Calculated properties

1. La4NiRh2 [Fdd2]: r2SCAN La-5d N(E_F) per eV per La atom 0.65, La-4f N(E_F) per eV per La atom 0.073, Ni-3d N(E_F) per eV per Ni atom 0.18, Rh-4d N(E_F) per eV per Rh atom 0.17